DFT results

compound; symmetry; functional; remark; energy of mixing from YSc5N6 and YAl5N6 in the P2/m structure [meV/atom]
monoclinic Al3 N6 Sc2 Y1; P2/m; PET-MAD-S 1.6+D3(BJ) (machine-learned potential); doubtful: the cell and its end members may not have kept one structure; 162.4